Relaxed structures from a DFT study of Tl on Si's site at the 90° Shockley partial in Si (Fd-3m)

They can include metastable forms and reference structures, such as a clean host or a free molecule. Learned potentials proposed many of the starting structures, and made any amorphous part.

The defect in the dipole's cell (Si575Tl, charge -1), relaxed in r2SCAN:
576
Lattice="18.8602 -18.9094 0.0129 21.0645 18.9094 -0.0214 0 0 15.3992" pbc="T T T"
Si 19.643 -16.147 0.019
Si 21.83 -15.346 0.019
Si 15.074 -12.993 0.011
Si 21.738 -12.989 0.014
Si 17.293 -12.198 0.017
Si 23.922 -12.161 0.013
Si 10.547 -9.877 0.014
Si 17.265 -9.832 0.012
Si 23.899 -9.82 0.009
Si 19.49 -9.048 0.012
Si 19.523 -6.688 0.012
Si 26.128 -6.701 0.001
Si 8.258 -5.883 0.009
Si 15.07 -5.895 0.006
Si 21.75 -5.898 0.01
Si 28.339 -5.937 0.024
Si 28.385 -3.594 0.032
Si 15.169 -3.529 0.005
Si 21.857 -3.539 0.01
Si 3.678 -2.754 0.021
Si 17.443 -2.755 0.006
Si 24.091 -2.748 0.003
Si 17.74 -0.407 0.014
Si 1.081 0.399 0.031
Si 19.978 0.398 -0.004
Si 20.253 2.748 0.006
Si 26.964 2.71 0.003
Si 34.057 2.708 0.014
Si 7.339 2.79 0.002
Si 13.742 2.893 0.017
Si 22.5 3.545 0.007
Si 36.252 3.548 0.02
Si 15.95 3.603 0.008
Si 29.331 5.85 0.049
Si 16.015 5.937 0.011
Si 22.614 5.904 0.005
Si 31.602 6.628 -0.01
Si 18.225 6.707 0.004
Si 24.858 6.681 0.008
Si 24.89 9.048 0.004
Si 11.644 9.059 -0.008
Si 18.249 9.053 0.007
Si 13.85 9.819 0.027
Si 20.456 9.849 0
Si 27.126 9.834 0.014
Si 20.422 12.204 -0.002
Si 27.1 12.208 0.001
Si 16.027 12.924 -0.004
Si 22.63 12.997 -0.004
Si 22.535 15.356 -0.006
Si 18.109 16.131 -0.007
Si 3.346 -0.395 0.082
Si 7.629 0.428 0.072
Si 13.829 12.15 0.06
Si 30.605 -2.898 0.178
Si 29.208 3.486 0.168
Si 13.348 0.611 0.264
Si 31.146 -0.669 0.685
Si 11.134 0.615 1.255
Si 33.348 -0.626 1.672
Si 11.72 -3.423 1.806
Si 10.576 2.866 1.759
Si 18.426 -12.984 1.939
Si 25.024 -12.959 1.923
Si 13.894 -12.257 1.934
Si 20.632 -12.194 1.938
Si 13.892 -9.864 1.928
Si 20.6 -9.838 1.934
Si 27.187 -9.82 1.908
Si 16.132 -9.062 1.939
Si 29.405 -9.098 1.928
Si 9.43 -9.041 1.941
Si 22.808 -9.039 1.936
Si 29.403 -6.78 1.935
Si 16.167 -6.685 1.941
Si 22.838 -6.689 1.933
Si 9.435 -6.637 1.93
Si 18.415 -5.906 1.938
Si 25.053 -5.907 1.927
Si 11.686 -5.822 1.869
Si 25.145 -3.555 1.929
Si 4.831 -3.53 1.949
Si 18.52 -3.543 1.941
Si 33.757 -2.915 1.934
Si 20.771 -2.751 1.932
Si 14.057 -2.7 1.909
Si 21.046 -0.399 1.915
Si 27.616 -0.427 1.884
Si 23.315 0.393 1.867
Si 37.716 0.404 1.92
Si 23.586 2.745 1.936
Si 4.076 2.763 1.935
Si 16.963 2.754 1.938
Si 32.722 3.382 1.909
Si 19.188 3.545 1.934
Si 25.864 3.495 1.936
Si 6.227 3.609 1.906
Si 12.709 3.728 1.921
Si 32.718 5.797 1.914
Si 19.295 5.9 1.931
Si 25.981 5.874 1.926
Si 12.734 6.035 1.932
Si 14.949 6.735 1.936
Si 21.519 6.698 1.929
Si 8.342 6.767 1.863
Si 14.954 9.062 1.948
Si 21.554 9.058 1.928
Si 17.155 9.84 1.933
Si 23.779 9.849 1.926
Si 17.121 12.181 1.934
Si 23.754 12.214 1.925
Si 19.31 12.988 1.925
Si 25.977 13.014 1.927
Si 19.213 15.338 1.918
Si 21.397 16.145 1.918
Si 21.084 18.503 1.93
Si 16.347 -16.142 1.95
Si 18.54 -15.341 1.952
Si 31.601 -6.033 2.032
Si 27.362 -2.784 1.957
Si 7.056 -2.705 1.957
Si 14.53 -0.373 2.01
Si 4.479 0.417 2.001
Si 16.747 0.4 1.962
Si 30.357 2.657 2.045
Si 28.237 6.667 1.972
Si 28.255 9.055 1.952
Si 31.587 -3.715 2.105
Si 6.791 -0.338 2.107
Si 29.816 0.338 2.314
Si 11.233 -0.342 3.463
Si 34.253 0.332 3.681
Si 9.469 3.683 3.695
Si 26.091 -9.068 3.84
Si 12.774 -9.033 3.845
Si 12.791 -6.633 3.824
Si 24.079 -2.757 3.849
Si 10.658 -2.648 3.754
Si 24.297 -0.402 3.825
Si 36.567 -0.416 3.788
Si 1.105 0.408 3.849
Si 26.515 0.371 3.776
Si 33.978 2.702 3.814
Si 13.68 2.781 3.827
Si 36.206 3.529 3.831
Si 9.45 6.007 3.765
Si 31.605 6.63 3.85
Si 24.87 6.689 3.846
Si 24.906 9.066 3.848
Si 20.413 12.195 3.85
Si 22.619 12.989 3.847
Si 22.518 15.345 3.843
Si 18.109 16.146 3.841
Si 19.656 -16.142 3.874
Si 21.839 -15.339 3.874
Si 15.062 -13.013 3.855
Si 21.736 -12.989 3.863
Si 17.286 -12.214 3.86
Si 23.928 -12.192 3.858
Si 10.545 -9.874 3.861
Si 17.262 -9.849 3.858
Si 23.892 -9.849 3.856
Si 19.487 -9.06 3.858
Si 19.523 -6.7 3.857
Si 26.096 -6.741 3.851
Si 28.311 -6.039 3.856
Si 15.053 -5.871 3.864
Si 21.747 -5.904 3.857
Si 8.322 -5.802 3.864
Si 28.335 -3.732 3.864
Si 34.821 -3.619 3.887
Si 15.128 -3.494 3.87
Si 21.852 -3.548 3.853
Si 8.31 -3.387 3.854
Si 3.653 -2.76 3.864
Si 17.421 -2.744 3.867
Si 3.335 -0.401 3.872
Si 17.722 -0.395 3.923
Si 13.43 0.424 3.902
Si 19.993 0.395 3.874
Si 20.255 2.748 3.862
Si 26.977 2.702 3.875
Si 7.297 2.893 3.856
Si 22.498 3.543 3.856
Si 15.895 3.551 3.856
Si 29.349 5.822 3.912
Si 15.991 5.902 3.86
Si 22.622 5.907 3.851
Si 18.206 6.685 3.854
Si 11.642 6.771 3.853
Si 18.237 9.034 3.853
Si 11.639 9.09 3.861
Si 13.86 9.806 3.884
Si 20.443 9.84 3.852
Si 27.142 9.88 3.863
Si 13.847 12.125 3.92
Si 27.14 12.267 3.852
Si 16.023 12.949 3.868
Si 30.47 -2.873 4.028
Si 29.323 3.417 3.992
Si 7.704 0.603 4.123
Si 29.911 -0.617 4.526
Si 9.907 0.607 5.124
Si 27.697 -0.612 5.524
Si 10.444 2.851 5.628
Si 11.709 -3.435 5.739
Si 33.415 -0.429 5.719
Si 37.696 0.397 5.707
Si 8.358 6.749 5.715
Si 21.102 18.513 5.745
Si 16.295 -16.153 5.785
Si 18.505 -15.355 5.791
Si 18.412 -12.996 5.789
Si 25.025 -12.942 5.796
Si 13.937 -12.209 5.782
Si 20.621 -12.206 5.788
Si 20.588 -9.851 5.786
Si 13.913 -9.832 5.77
Si 27.196 -9.828 5.761
Si 22.796 -9.058 5.78
Si 29.402 -9.065 5.796
Si 9.428 -9.048 5.788
Si 16.149 -9.048 5.781
Si 16.181 -6.681 5.778
Si 22.819 -6.712 5.783
Si 29.4 -6.743 5.804
Si 9.432 -6.646 5.785
Si 31.605 -6.003 5.847
Si 18.426 -5.905 5.781
Si 25.03 -5.942 5.777
Si 11.68 -5.832 5.763
Si 25.093 -3.606 5.779
Si 4.815 -3.539 5.781
Si 18.534 -3.547 5.78
Si 27.304 -2.896 5.77
Si 20.784 -2.751 5.78
Si 33.705 -2.794 5.786
Si 7.028 -2.706 5.771
Si 14.017 -2.697 5.818
Si 21.066 -0.402 5.791
Si 4.32 0.41 5.823
Si 16.586 0.404 5.846
Si 23.304 0.403 5.774
Si 16.94 2.747 5.785
Si 4.089 2.775 5.782
Si 23.59 2.755 5.78
Si 19.169 3.538 5.777
Si 25.866 3.527 5.779
Si 32.857 3.503 5.781
Si 6.242 3.632 5.801
Si 12.656 3.582 5.755
Si 12.702 5.927 5.764
Si 19.29 5.896 5.777
Si 25.97 5.895 5.778
Si 32.78 5.878 5.772
Si 14.916 6.689 5.787
Si 21.516 6.693 5.773
Si 28.228 6.667 5.807
Si 14.94 9.026 5.804
Si 21.551 9.053 5.774
Si 28.254 9.055 5.785
Si 17.145 9.812 5.779
Si 23.775 9.841 5.772
Si 17.123 12.154 5.777
Si 23.748 12.206 5.769
Si 19.306 12.988 5.773
Si 25.965 13.011 5.77
Si 19.215 15.346 5.769
Si 21.402 16.15 5.769
Si 31.58 -3.679 5.902
Si 6.528 -0.372 5.884
Si 14.264 -0.336 5.948
Si 30.63 2.68 5.883
Si 31.227 0.37 6.179
Si 9.814 -0.373 7.31
Si 26.781 0.332 7.544
Si 10.409 -2.68 7.596
Si 24.457 -0.409 7.642
Si 34.514 0.372 7.609
Si 9.465 3.676 7.589
Si 9.441 5.998 7.642
Si 19.652 -16.146 7.711
Si 21.837 -15.345 7.714
Si 15.069 -12.996 7.714
Si 21.74 -12.988 7.713
Si 17.291 -12.201 7.716
Si 23.925 -12.159 7.712
Si 10.547 -9.867 7.716
Si 17.262 -9.836 7.712
Si 23.901 -9.817 7.708
Si 12.783 -9.053 7.697
Si 19.488 -9.051 7.711
Si 26.108 -9.036 7.686
Si 12.813 -6.668 7.675
Si 19.521 -6.69 7.712
Si 26.13 -6.697 7.701
Si 8.259 -5.881 7.709
Si 15.07 -5.896 7.705
Si 21.749 -5.9 7.709
Si 28.343 -5.931 7.724
Si 28.389 -3.585 7.733
Si 34.807 -3.634 7.688
Si 8.185 -3.508 7.699
Si 15.168 -3.531 7.704
Si 21.856 -3.541 7.709
Si 3.678 -2.751 7.721
Si 17.442 -2.757 7.705
Si 24.091 -2.751 7.702
Si 17.738 -0.408 7.713
Si 36.725 -0.408 7.667
Si 1.084 0.4 7.73
Si 19.976 0.396 7.695
Si 20.242 2.747 7.7
Si 27.016 2.696 7.664
Si 34.008 2.709 7.72
Si 7.341 2.791 7.702
Si 13.739 2.893 7.718
Si 29.333 3.427 7.725
Si 22.484 3.547 7.694
Si 36.223 3.547 7.705
Si 15.947 3.602 7.71
Si 29.356 5.83 7.719
Si 16.014 5.936 7.712
Si 22.61 5.906 7.7
Si 31.607 6.64 7.698
Si 11.646 6.739 7.684
Si 18.224 6.707 7.704
Si 24.855 6.685 7.701
Si 11.644 9.06 7.692
Si 18.249 9.052 7.706
Si 24.888 9.053 7.699
Si 13.851 9.82 7.726
Si 27.119 9.85 7.703
Si 20.454 9.85 7.7
Si 20.422 12.206 7.698
Si 27.097 12.22 7.695
Si 16.022 12.939 7.691
Si 22.629 12.999 7.696
Si 22.536 15.357 7.693
Si 18.103 16.136 7.692
Si 3.348 -0.393 7.782
Si 7.63 0.429 7.772
Si 13.829 12.151 7.759
Si 30.603 -2.852 7.862
Si 13.347 0.61 7.964
Si 31.137 -0.605 8.371
Si 11.134 0.615 8.956
Si 33.344 -0.607 9.373
Si 11.72 -3.423 9.505
Si 10.576 2.866 9.461
Si 16.352 -16.141 9.628
Si 18.544 -15.34 9.634
Si 18.426 -12.984 9.637
Si 25.024 -12.958 9.623
Si 13.896 -12.254 9.639
Si 20.632 -12.194 9.636
Si 13.893 -9.862 9.63
Si 20.601 -9.838 9.633
Si 27.187 -9.82 9.608
Si 16.132 -9.061 9.639
Si 29.405 -9.097 9.627
Si 9.43 -9.039 9.642
Si 22.808 -9.039 9.634
Si 29.401 -6.777 9.635
Si 16.168 -6.685 9.641
Si 22.838 -6.689 9.633
Si 9.435 -6.636 9.63
Si 18.415 -5.906 9.638
Si 25.052 -5.907 9.627
Si 11.687 -5.821 9.568
Si 25.145 -3.555 9.629
Si 4.832 -3.531 9.649
Si 18.52 -3.542 9.641
Si 33.749 -2.9 9.634
Si 20.772 -2.751 9.631
Si 14.058 -2.7 9.608
Si 21.048 -0.399 9.613
Si 27.625 -0.428 9.589
Si 23.318 0.392 9.563
Si 37.713 0.404 9.617
Si 23.587 2.746 9.6
Si 4.077 2.763 9.633
Si 16.963 2.753 9.638
Si 32.723 3.386 9.642
Si 19.188 3.545 9.633
Si 25.863 3.499 9.588
Si 6.227 3.609 9.605
Si 12.709 3.728 9.623
Si 32.719 5.8 9.622
Si 19.296 5.899 9.629
Si 25.979 5.877 9.612
Si 12.734 6.035 9.632
Si 14.949 6.735 9.636
Si 21.519 6.698 9.627
Si 28.235 6.672 9.638
Si 8.342 6.768 9.563
Si 14.954 9.062 9.647
Si 21.554 9.058 9.627
Si 28.255 9.058 9.62
Si 17.154 9.841 9.629
Si 23.779 9.849 9.625
Si 17.12 12.182 9.625
Si 23.754 12.214 9.623
Si 19.309 12.989 9.623
Si 25.977 13.013 9.626
Si 19.212 15.339 9.615
Si 21.397 16.145 9.616
Si 21.082 18.503 9.626
Si 31.597 -6.02 9.72
Si 27.362 -2.785 9.661
Si 7.057 -2.705 9.657
Si 14.53 -0.373 9.71
Si 4.479 0.417 9.701
Si 16.748 0.4 9.662
Si 30.356 2.658 9.707
Si 31.577 -3.698 9.79
Si 6.792 -0.338 9.807
Si 29.819 0.342 10.042
Si 11.233 -0.343 11.163
Si 34.256 0.333 11.393
Si 9.467 3.682 11.396
Si 26.088 -9.072 11.54
Si 12.775 -9.029 11.547
Si 12.792 -6.631 11.524
Si 24.08 -2.755 11.549
Si 10.658 -2.649 11.454
Si 24.302 -0.4 11.524
Si 36.566 -0.418 11.485
Si 1.102 0.406 11.547
Si 26.519 0.378 11.474
Si 26.924 2.72 11.532
Si 34.039 2.711 11.511
Si 13.683 2.781 11.528
Si 22.515 3.541 11.543
Si 29.197 3.491 11.542
Si 36.246 3.534 11.512
Si 22.625 5.905 11.546
Si 9.449 6.007 11.465
Si 24.872 6.686 11.541
Si 24.908 9.062 11.544
Si 20.413 12.194 11.548
Si 27.144 12.256 11.547
Si 22.619 12.987 11.546
Si 22.518 15.344 11.541
Si 18.111 16.144 11.538
Si 19.65 -16.144 11.568
Si 21.834 -15.341 11.57
Si 15.068 -13.007 11.559
Si 21.734 -12.99 11.562
Si 17.29 -12.209 11.56
Si 23.925 -12.194 11.558
Si 10.546 -9.879 11.563
Si 23.89 -9.852 11.556
Si 17.266 -9.843 11.559
Si 19.491 -9.056 11.557
Si 19.525 -6.697 11.557
Si 26.091 -6.746 11.552
Si 28.305 -6.046 11.557
Si 15.055 -5.868 11.564
Si 21.749 -5.901 11.556
Si 8.322 -5.804 11.564
Si 28.328 -3.741 11.566
Si 34.828 -3.632 11.574
Si 15.129 -3.492 11.569
Si 21.854 -3.546 11.552
Si 8.309 -3.389 11.554
Si 3.653 -2.763 11.564
Si 17.423 -2.742 11.567
Si 3.333 -0.403 11.57
Si 17.725 -0.393 11.622
Si 13.43 0.424 11.601
Si 19.996 0.396 11.572
Si 20.267 2.748 11.555
Si 7.294 2.893 11.557
Si 15.899 3.551 11.558
Si 15.992 5.903 11.56
Si 29.322 5.854 11.576
Si 31.601 6.624 11.556
Si 18.207 6.685 11.553
Si 11.641 6.771 11.553
Si 18.238 9.035 11.55
Si 11.638 9.09 11.56
Si 13.857 9.811 11.58
Si 20.445 9.838 11.552
Si 27.148 9.865 11.553
Si 13.842 12.132 11.612
Si 16.025 12.94 11.558
Si 30.462 -2.891 11.718
Si 7.703 0.603 11.824
Si 29.943 -0.64 12.246
Si 9.906 0.607 12.824
Si 27.716 -0.597 13.224
Si 10.444 2.85 13.328
Si 11.71 -3.435 13.439
Si 33.452 -0.488 13.423
Si 37.695 0.394 13.408
Si 8.356 6.747 13.415
Si 21.101 18.511 13.444
Si 16.304 -16.154 13.485
Si 18.51 -15.356 13.492
Si 18.413 -12.996 13.489
Si 25.022 -12.944 13.496
Si 13.954 -12.169 13.481
Si 20.621 -12.205 13.488
Si 13.933 -9.804 13.469
Si 20.589 -9.849 13.486
Si 27.194 -9.83 13.46
Si 9.427 -9.052 13.488
Si 22.797 -9.057 13.48
Si 29.4 -9.068 13.496
Si 16.163 -9.028 13.481
Si 16.191 -6.667 13.478
Si 22.82 -6.71 13.482
Si 29.399 -6.746 13.503
Si 9.433 -6.649 13.485
Si 31.605 -6.005 13.546
Si 18.433 -5.896 13.481
Si 25.031 -5.938 13.477
Si 11.68 -5.833 13.463
Si 25.098 -3.6 13.48
Si 4.816 -3.548 13.48
Si 18.539 -3.54 13.48
Si 27.307 -2.882 13.469
Si 33.733 -2.834 13.486
Si 7.026 -2.708 13.471
Si 14.018 -2.696 13.518
Si 20.788 -2.746 13.48
Si 21.069 -0.398 13.491
Si 4.317 0.409 13.522
Si 16.589 0.406 13.546
Si 23.307 0.407 13.472
Si 16.951 2.748 13.485
Si 4.08 2.774 13.483
Si 23.593 2.758 13.479
Si 19.184 3.538 13.476
Si 25.862 3.532 13.477
Si 6.236 3.63 13.501
Si 12.656 3.582 13.455
Si 33.023 3.552 13.468
Si 12.702 5.926 13.463
Si 19.294 5.897 13.477
Si 25.966 5.898 13.478
Si 32.82 5.896 13.469
Si 14.915 6.691 13.485
Si 21.521 6.689 13.473
Si 28.223 6.664 13.507
Si 14.938 9.03 13.5
Si 21.554 9.049 13.474
Si 28.254 9.048 13.486
Si 17.146 9.81 13.477
Si 23.78 9.836 13.472
Si 17.123 12.15 13.474
Si 23.749 12.201 13.468
Si 19.306 12.986 13.472
Si 25.969 12.998 13.47
Si 19.216 15.344 13.467
Si 21.403 16.148 13.467
Si 31.588 -3.684 13.598
Si 6.525 -0.374 13.583
Si 14.266 -0.335 13.647
Tl 30.603 2.715 13.563
Si 31.3 0.243 13.909
Si 9.813 -0.374 15.009
Si 26.775 0.343 15.243
Si 10.408 -2.681 15.296
Si 24.456 -0.404 15.343
Si 34.522 0.361 15.308
Si 9.463 3.675 15.287
Si 9.441 5.997 15.341
Si 12.783 -9.052 15.395
Si 26.106 -9.04 15.386
Si 12.813 -6.667 15.375
Si 34.821 -3.657 15.393
Si 8.184 -3.51 15.398
Si 36.73 -0.413 15.371
Si 11.645 6.737 15.383
